| Crystal | Space group | Theory | Remark | Result |
|---|---|---|---|---|
| PtAgCu2 | Cmmm | EAM (force field) | doubtful: it relaxed to a cell whose proportions differ from the given one's by over 8% | shear modulus (Hill average) 44.86 GPa; Young's modulus (Hill average) 121.2 GPa; Poisson's ratio (Hill average) 0.351; longitudinal speed of sound in a polycrystal 3.853 km/s; transverse speed of sound in a polycrystal 1.845 km/s; elastic Debye temperature 259.1 K |
| MgHgSi2P4 | I-4 | PET-OMAD-S (machine-learned potential) | - | shear modulus (Hill average) 34.47 GPa; Young's modulus (Hill average) 90.32 GPa; elastic constant C11 116.6 GPa; elastic constant C12 62.61 GPa; elastic constant C13 65.13 GPa; elastic constant C33 96.96 GPa |
| Nb₂Rh | I4/mcm, no. 140 | PET-OMat-S (machine-learned potential) | - | shear modulus (Hill average) 37.05 GPa; Young's modulus (Hill average) 104.5 GPa; elastic constant C11 249.1 GPa; elastic constant C12 193.4 GPa; elastic constant C13 139.3 GPa; elastic constant C33 295.7 GPa |
| LiCuGa2Se2S2 | C2 | PET-OMat-S (machine-learned potential) | - | shear modulus (Hill average) 27.24 GPa; Young's modulus (Hill average) 69.98 GPa; highest zone-centre vibration of the computed cell 408.0 cm⁻¹; energy of mixing from LiCuGa2Se4 and LiCuGa2S4 in the I-42m structure 3.371 meV/atom; Poisson's ratio (Hill average) 0.284; longitudinal speed of sound in a polycrystal 4.621 km/s |
| Al3As2Sb | Imm2 | DFT-PBEsol | - | shear modulus (Hill average) 35.61 GPa; Young's modulus (Hill average) 90.32 GPa; Poisson's ratio (Hill average) 0.268; Vickers hardness (empirical estimate) 5.377 GPa; longitudinal speed of sound in a polycrystal 5.344 km/s |
| ScAsSe | I4/mmm, no. 139 | PET-OMat-S (machine-learned potential) | - | shear modulus (Hill average) 50.11 GPa; Young's modulus (Hill average) 123.7 GPa; elastic constant C11 153.7 GPa; elastic constant C12 62.78 GPa; elastic constant C13 32.94 GPa; elastic constant C33 139.5 GPa |
| Pd₃Hf | Pm3̄m, no. 221 | PET-OMAD-S (machine-learned potential) | - | shear modulus (Hill average) 90.97 GPa; Young's modulus (Hill average) 232.8 GPa; elastic constant C11 269.6 GPa; elastic constant C12 129.4 GPa; elastic constant C44 108.3 GPa; highest zone-centre vibration of the computed cell 205.0 cm⁻¹ |
| In₈NP₇ | P4̄m2, no. 115 | PET-OMat-S (machine-learned potential) | - | shear modulus (Hill average) 32.53 GPa; Young's modulus (Hill average) 83.13 GPa; elastic constant C11 113.8 GPa; elastic constant C12 25.87 GPa; elastic constant C13 48.35 GPa; elastic constant C33 88.57 GPa |
| ZnSbS₃ | C2/m, no. 12 | PET-MAD-S 1.6+D3(BJ) (machine-learned potential) | - | shear modulus (Hill average) 16.26 GPa; Young's modulus (Hill average) 40.87 GPa; Poisson's ratio (Hill average) 0.257 |
| ZnSiO3 | C2/m | PET-OMat-S (machine-learned potential) | - | shear modulus (Hill average) 62.65 GPa; Young's modulus (Hill average) 166.9 GPa; Poisson's ratio (Hill average) 0.332; longitudinal speed of sound in a polycrystal 7.221 km/s; transverse speed of sound in a polycrystal 3.620 km/s; elastic Debye temperature 564.4 K |
| ZrTiCuIn | P4mm, no. 99 | MACE-MPA-0 (machine-learned potential) | - | shear modulus (Hill average) 37.56 GPa; Young's modulus (Hill average) 99.57 GPa; elastic constant C11 131.4 GPa; elastic constant C12 68.17 GPa; elastic constant C13 85.80 GPa; elastic constant C33 113.5 GPa |
| K₄HCl₂Br | P2/m, no. 10 | DFT-PBEsol | - | shear modulus (Hill average) 9.13 GPa; Young's modulus (Hill average) 23.07 GPa; Poisson's ratio (Hill average) 0.263; longitudinal speed of sound in a polycrystal 3.668 km/s; transverse speed of sound in a polycrystal 2.079 km/s |
| Sc₂MoZn₅ | I4mm, no. 107 | PET-OMat-S (machine-learned potential) | - | shear modulus (Hill average) 34.59 GPa; Young's modulus (Hill average) 92.22 GPa; elastic constant C11 110.9 GPa; elastic constant C12 87.60 GPa; elastic constant C13 76.88 GPa; elastic constant C33 123.5 GPa |
| Cs2NaAlBr6 | Fm-3m | DFT-PBEsol | - | shear modulus (Hill average) 10.87 GPa; Young's modulus (Hill average) 27.44 GPa; elastic constant C11 36.93 GPa; elastic constant C12 10.42 GPa; elastic constant C44 9.51 GPa; highest zone-centre vibration of the computed cell 286.6 cm⁻¹ |
| ordered Zr₀.₇₅Ti₀.₂₅Se₂ | Cm, no. 8 | MACE-MPA-0 (machine-learned potential) | - | shear modulus (Hill average) 21.54 GPa; Young's modulus (Hill average) 56.24 GPa; highest zone-centre vibration of the computed cell 209.6 cm⁻¹; Poisson's ratio (Hill average) 0.306; longitudinal speed of sound in a polycrystal 3.694 km/s; transverse speed of sound in a polycrystal 1.954 km/s |
| Hg₄MgSe₄Te | Imm2, no. 44 | MACE-MPA-0 (machine-learned potential) | - | shear modulus (Hill average) 13.80 GPa; Young's modulus (Hill average) 36.97 GPa; Poisson's ratio (Hill average) 0.340; longitudinal speed of sound in a polycrystal 2.922 km/s; transverse speed of sound in a polycrystal 1.439 km/s; elastic Debye temperature 152.1 K |
| ZrGe₂O₆ | P3̄1m, no. 162 | PET-OMAD-S (machine-learned potential) | - | shear modulus (Hill average) 116.0 GPa; Young's modulus (Hill average) 296.0 GPa; elastic constant C11 389.7 GPa; elastic constant C12 160.2 GPa; elastic constant C13 147.9 GPa; elastic constant C33 307.6 GPa |
| AuPS₂ | Cm, no. 8 | DFT (LDA) | - | shear modulus (Hill average) 25.61 GPa; Young's modulus (Hill average) 66.05 GPa; Poisson's ratio (Hill average) 0.289 |
| K₂MgZn₂Se₄ | C2/m, no. 12 | SevenNet-l3i5 (machine-learned potential) | - | shear modulus (Hill average) 12.56 GPa; Young's modulus (Hill average) 32.49 GPa; highest zone-centre vibration of the computed cell 247.9 cm⁻¹; Poisson's ratio (Hill average) 0.293; longitudinal speed of sound in a polycrystal 3.324 km/s; transverse speed of sound in a polycrystal 1.798 km/s |
| SrCaAgBi | F-43m | DFT-PBEsol | - | shear modulus (Hill average) 21.87 GPa; Young's modulus (Hill average) 55.15 GPa; elastic constant C11 69.79 GPa; elastic constant C12 22.75 GPa; elastic constant C44 20.83 GPa; Poisson's ratio (Hill average) 0.261 |
| MgHgGe₂As₄ | I4̄, no. 82 | DFT-PBEsol | - | shear modulus (Hill average) 25.93 GPa; Young's modulus (Hill average) 67.77 GPa; elastic constant C11 84.34 GPa; elastic constant C12 47.60 GPa; elastic constant C13 47.15 GPa; elastic constant C33 74.80 GPa |
| LaCoAl5 | P4/mmm | MACE-MPA-0 (machine-learned potential) | - | shear modulus (Hill average) 65.14 GPa; Young's modulus (Hill average) 157.2 GPa; elastic constant C11 180.5 GPa; elastic constant C12 39.69 GPa; elastic constant C13 44.00 GPa; elastic constant C33 186.7 GPa |
| Mo₆PtAg | Pm3̄, no. 200 | PET-OMAD-S (machine-learned potential) | - | shear modulus (Hill average) 90.87 GPa; Young's modulus (Hill average) 243.6 GPa; elastic constant C11 449.0 GPa; elastic constant C12 156.3 GPa; elastic constant C44 65.40 GPa; Poisson's ratio (Hill average) 0.340 |
| B1 BaSe | - | DFT-PBEsol | - | shear modulus (Hill average) 22.78 GPa; Young's modulus (Hill average) 57.51 GPa; elastic constant C11 93.66 GPa; elastic constant C12 13.70 GPa; elastic constant C44 15.34 GPa; Poisson's ratio (Hill average) 0.262 |
| ScIr₂Pb | Fm3̄m, no. 225 | DFT-HSE06 | doubtful: the cell is unstable against strain in DFT | shear modulus (Hill average) 42.61 GPa; Young's modulus (Hill average) 118.5 GPa; elastic constant C11 197.3 GPa; elastic constant C12 171.5 GPa; elastic constant C44 89.36 GPa; Poisson's ratio (Hill average) 0.390 |
| TiCuB | P3̄m1, no. 164 | MACE-MPA-0 (machine-learned potential) | - | shear modulus (Hill average) 67.82 GPa; Young's modulus (Hill average) 175.6 GPa; elastic constant C11 265.5 GPa; elastic constant C12 75.17 GPa; elastic constant C13 95.73 GPa; elastic constant C33 218.4 GPa |
| Ti₄Pt₄Sn₃Si | Pmm2, no. 25 | DFT-PBEsol | - | shear modulus (Hill average) 63.98 GPa; Young's modulus (Hill average) 169.0 GPa; Poisson's ratio (Hill average) 0.320; longitudinal speed of sound in a polycrystal 4.914 km/s; transverse speed of sound in a polycrystal 2.526 km/s |
| SrTa₂S₆ | P3̄1m, no. 162 | MACE-MPA-0 (machine-learned potential) | - | shear modulus (Hill average) 15.31 GPa; Young's modulus (Hill average) 41.16 GPa; elastic constant C11 88.89 GPa; elastic constant C12 39.98 GPa; elastic constant C13 28.19 GPa; elastic constant C33 49.00 GPa |
| CsHgInI6 | P312 | DFT (LDA) | - | shear modulus (Hill average) 3.47 GPa; Young's modulus (Hill average) 9.58 GPa; elastic constant C11 22.72 GPa; elastic constant C12 13.01 GPa; elastic constant C13 11.48 GPa |
| CrGaV₂O₈ | C2/m, no. 12 | SevenNet-l3i5 (machine-learned potential) | - | shear modulus (Hill average) 45.91 GPa; Young's modulus (Hill average) 117.1 GPa; Poisson's ratio (Hill average) 0.275; longitudinal speed of sound in a polycrystal 6.097 km/s; transverse speed of sound in a polycrystal 3.397 km/s; elastic Debye temperature 488.8 K |
| BaBS₃ | P1, no. 1 | DFT-r2SCAN | - | shear modulus (Hill average) 12.10 GPa; Young's modulus (Hill average) 31.62 GPa; Poisson's ratio (Hill average) 0.306; longitudinal speed of sound in a polycrystal 3.711 km/s; transverse speed of sound in a polycrystal 1.960 km/s |
| ordered Ba₀.₃₇₅Sr₀.₆₂₅Ge₂ | Pm, no. 6 | PET-MAD-S 1.6 (machine-learned potential) | - | shear modulus (Hill average) 17.92 GPa; Young's modulus (Hill average) 45.72 GPa; Poisson's ratio (Hill average) 0.276; longitudinal speed of sound in a polycrystal 3.433 km/s; transverse speed of sound in a polycrystal 1.911 km/s; elastic Debye temperature 207.7 K |